DFT-LDA run on Pb7S4Se3 [R-3m, No. 166], R-3m configuration, 14% heteroatomic pairs finished: relative energy vs. the R-3m ordering with 29% heteroatomic pairs = 0.112 meV per atom
PET-MAD-S 1.6 (machine-learned potential) run on Sc4In3N7 [R3m, No. 160] finished: relative energy vs. the R-3m ordering with 29% heteroatomic pairs = -0.724 meV per atom